Q: What does PET-OMat-S (machine-learned potential) give for Co3Ge2S2 (R-3m)?
A: The cell volume per atom is 13.9 Å^3/atom.

Q: What does GFN1-xTB (tight binding) give for wurtzite copper monochloride?
A: The lowest optical phonon frequency at Γ (imaginary shown as negative) is 50.85 cm-1.

Task: estimate the MACE-MPA-0+D3(BJ) (machine-learned potential) result for rhombohedral Pt₃ScAgO₈ (R3m).
Answer: lowest optical phonon frequency at Γ (imaginary shown as negative) 87.19 cm-1

Task: estimate the DFT-LDA result for monoclinic InAg (C2/m) (biaxial ε∥ = -1.5%, (001) plane).
Answer: cell volume per atom 19.4 Å^3/atom

Q: What does DFT (r2SCAN) give for PbSb2O6-type strontium metaantimonate (P3̄1m)?
A: The heat of formation is -2.15 eV atom⁻¹.

Task: estimate the DFT (PBEsol) result for tetragonal Co₂CuMo (P4/mmm).
Answer: theoretical density 9.986 g/cm^3, avg. NN distance rNN 2.503 Å, unit-cell edge length a 3.698 Å, cell length c 3.373 Å and mean bond length between the Mo site and its 12 nearest neighbours 2.540 Å

Q: What does PBE+U give for triclinic Ni₃As₄O₁₄ (P1̄)?
A: The magnetic moment per atom is 0.29 μB/atom.

Q: What does PET-OMat-S (machine-learned potential) give for rhombohedral Hf₃Si₃N₈ (R3)?
A: The single-crystal elastic constant C44 is 85.40 GPa, the Voigt-Reuss-Hill Poisson ratio ν_VRH is 0.292, the aggregate compressional wave velocity VP is 6.029 km s⁻¹, the shear sound speed (polycrystalline) is 3.265 km s⁻¹ and the Debye temperature from elastic constants is 475.8 K.

Q: What does PW91 give for Cr2SSe (P3m1) (on the lattice of Mn2SSe)?
A: The magnetic moment per atom is 2.00 μB/atom.

Q: What does MEAM (force field) give for tetragonal CoFeMn (I4mm) (under uniaxial strain of -2% in the [110] direction)?
A: The strain energy is 1.418 meV/atom and the σ_uniaxial (tensile > 0) is -1.840 GPa.

Measurements on TiO2 (rutile, P42/mnm) find a density of 4.24 g/cm³ (specific gravity of mineral).
Q: What does DFT (PBEsol) give for trigonal TiO₂ (titanium(IV) oxide) (P3₁21)?
A: The unit-cell edge length a is 5.708 Å, the cell length c is 6.269 Å, the theoretical density is 2.249 g/cm^3, the avg. NN distance rNN is 1.807 Å and the min. NN distance for Ti is 1.807 Å.

Task: estimate the MACE-MPA-0 (machine-learned potential) result for tetragonal TiSr₃O₅ (I4/mcm).
Answer: lowest optical phonon frequency at Γ (imaginary shown as negative) -87.29 cm-1

Task: estimate the DFT-LDA result for rhombohedral ordered Cd₀.₅Zn₀.₅Se (R3̄m) (remark: doubtful).
Answer: electronic DOS in a window of about ±0.2 eV centered on the Fermi energy 0.218 states/eV per atom

Q: What does PET-MAD-S 1.6 (machine-learned potential) give for hexagonal MoP₂ (molybdenum diphosphide) (P6₃/mmc)?
A: The cell volume per atom is 14.9 Å^3/atom.

Q: What does SevenNet-0 (machine-learned potential) give for orthorhombic SnNiCu₂ (Pmmn) (remark: without LO-TO splitting)?
A: The maximum zone-center phonon frequency (no LO-TO splitting) is 212 cm-1.

Q: What does vdW-DF2 give for tetragonal LiInO₂ (lithium indate) (P4/mmm) (at a pressure of 10 GPa)?
A: The electronic DOS in a window of about ±0.2 eV centered on the Fermi energy is 0.127 states/eV per atom.